{"formula": "Br2S2Zr", "sg": "P-1", "case": "2D sheet, 2 monolayers", "xc": "HISS", "calculated band gap [eV]": 2.81}
{"formula": "Zr2V3IrGa2", "sg": "Imm2", "xc": "mBEEF", "remark": "doubtful: it includes the strain energy of another functional's geometry", "formation energy from the elements [eV per atom]": -0.27}
{"formula": "Mo8Ru", "sg": "I4/mmm", "xc": "r2SCAN+SOC", "D(E) averaged from about 0.2 eV below to about 0.2 eV above E_F [states/eV per atom]": 0.876}
{"formula": "NiTa", "sg": "P4/nmm", "xc": "r²SCAN", "a-axis length [Å]": 3.139, "c-axis lattice parameter [Å]": 5.785, "mass density [g/cm^3]": 13.96, "avg. NN distance r_NN [Å]": 2.571, "separation of the closest pair of atoms [Å]": 2.571}
{"formula": "tetragonal LaO4V", "case": "Fe_V, 1 of 6 replaced", "xc": "r2SCAN+rVV10", "ΔE_sub [eV]": 6.08}
{"formula": "AuBa4Ga", "sg": "P4/mmm", "case": "Y_Ba (next to 5 Ba and 4 Ga), 1 of 16 replaced", "xc": "PET-MAD-S 1.6 (machine-learned potential)", "ΔE_sub [eV]": 0.17}
{"formula": "CaGaSiSr", "sg": "Amm2", "xc": "r²SCAN", "a-axis length [Å]": 4.153, "unit cell dimension b [Å]": 4.573, "c-axis lattice parameter [Å]": 11.50}
{"formula": "Ba2O9Ti5", "sg": "P4/mmm", "case": "neutral V_Ti (6-fold site), supercell size: 32 atoms, reference: pure elements", "xc": "r2SCAN+D3(BJ)-ATM", "formation enthalpy [eV]": 8.12}